Computed values

Formula & Symmetry & System & Functional & Atomic volume [Å³/atom] \\
\hline
cubic ScAgCd2 & #225 & - & MS0 & 20 \\
Ta3NbW2Ag2 & Pmm2 & at 3 GPa & r2SCAN & 17 \\
orthorhombic Fe4CoPt3B4 & #38 & - & r2SCAN & 10 \\
tetragonal Cd2TeSO8 & #115 & - & HSE06 & 27 \\